DFT results

Calculations on an interstitial O atom at the asymmetrical (3 -4 0)/(2 -11 10) boundary of a Σ75 (52.2°) bicrystal of CsCl-type RuAl (site ranked 16 of 127 by stability with a machine-learned interatomic potential (1 = most stable), 0.75 solute atoms/nm²) with r2SCAN (remark: not checked against measurements) yield a segregation energy relative to the most stable site in bulk RuAl (negative if bound) of -1.01 eV.